DFT (PBEsol) run on Be2SrN2 (space group I4/mcm, #140), (101) slab, slab thickness = 8.9 Å finished: electron affinity = 2.1 eV
HSE06 hybrid DFT run on Pt3Sr (space group R-3m, #166), neutral Pt vacancy defect (Vac_Pt) (site 1 of 3), supercell size: 36 atoms finished: density of states within about 0.4 eV of the Fermi level = 0.457 states/eV per atom
MS2 run on BiGaTe2 (space group R-3m, #166), (10-10) slab, slab thickness = 7.6 Å finished: electron affinity = 4.2 eV
SevenNet-l3i5 (machine-learned potential) run on VLi6SbO8 (space group P2, #3) finished: bulk modulus = 79 GPa